DFT results

Compound, Space group, System, Functional, Result
IrSbS, Pca21, 121Sb Mössbauer parameters, r2SCAN, isomer shift against InSb (Sb) 0.54 mm/s; quadrupole coupling (Sb) -17.72 mm/s; field gradient Vzz (Sb) 40.4 ×10²¹ V/m²; field gradient's asymmetry (Sb) 0.06
BiAu4Sb3, Pm-3m, 121Sb Mössbauer parameters, r2SCAN, isomer shift against InSb (Sb) -2.18 mm/s; quadrupole coupling (Sb) 0.55 mm/s; field gradient Vzz (Sb) -1.26 ×10²¹ V/m²; field gradient's asymmetry (Sb) 0.00
C2H4ClF6OSb, P21/c, 121Sb Mössbauer parameters, r2SCAN+rVV10, isomer shift against InSb (Sb) 9.95 mm/s; quadrupole coupling (Sb) 1.03 mm/s; field gradient Vzz (Sb) -2.35 ×10²¹ V/m²; field gradient's asymmetry (Sb) 0.93
Mn3Ba2Sb2O2, I4/mmm, 121Sb Mössbauer parameters, r2SCAN, isomer shift against InSb (Sb) 1.39 mm/s; quadrupole coupling (Sb) -0.92 mm/s; field gradient Vzz (Sb) 2.10 ×10²¹ V/m²; field gradient's asymmetry (Sb) 0.21
Co6Mn5Sb, Immm, 121Sb Mössbauer parameters, r2SCAN, isomer shift against InSb (Sb) 3.71 mm/s; quadrupole coupling (Sb) 0.70 mm/s; field gradient Vzz (Sb) -1.59 ×10²¹ V/m²; field gradient's asymmetry (Sb) 0.23
CoLa4Sb2, I4/mmm, 121Sb Mössbauer parameters, r2SCAN+rVV10, isomer shift against InSb (Sb) 1.36 mm/s; quadrupole coupling (Sb) 1.20 mm/s; field gradient Vzz (Sb) -2.74 ×10²¹ V/m²; field gradient's asymmetry (Sb) 0.00
lithium thioantimonate, Pmn21, 121Sb Mössbauer parameters, r2SCAN, isomer shift against InSb (Sb) 2.75 mm/s; quadrupole coupling (Sb) -0.34 mm/s; field gradient Vzz (Sb) 0.77 ×10²¹ V/m²; field gradient's asymmetry (Sb) 0.15
In14SnSb, Amm2, 121Sb Mössbauer spectrum, r2SCAN, isomer shift against InSb (Sb) -1.86 mm/s; quadrupole coupling (Sb) 3.18 mm/s; field gradient Vzz (Sb) -7.26 ×10²¹ V/m²; field gradient's asymmetry (Sb) 0.68
IrBa5Sb2, Pnma, 121Sb Mössbauer parameters, r2SCAN+rVV10, isomer shift against InSb (Sb) 1.18 mm/s; quadrupole coupling (Sb) -2.32 mm/s; field gradient Vzz (Sb) 5.29 ×10²¹ V/m²; field gradient's asymmetry (Sb) 0.32
double half-Heusler NiFeTi2Sb2, I-42d, 121Sb Mössbauer parameters, r2SCAN, isomer shift against InSb (Sb) 2.95 mm/s; quadrupole coupling (Sb) 1.79 mm/s; field gradient Vzz (Sb) -4.08 ×10²¹ V/m²; field gradient's asymmetry (Sb) 0.90
full-Heusler Rh2MnSb, Fm-3m, 121Sb Mössbauer spectrum, r2SCAN, isomer shift against InSb (Sb) 3.20 mm/s; quadrupole coupling (Sb) 0.00 mm/s
BaSr2Sb2, P-3m1, 121Sb Mössbauer spectrum, r2SCAN+rVV10, isomer shift against InSb (Sb) 1.33 mm/s; quadrupole coupling (Sb) -0.86 mm/s; field gradient Vzz (Sb) 1.95 ×10²¹ V/m²; field gradient's asymmetry (Sb) 0.00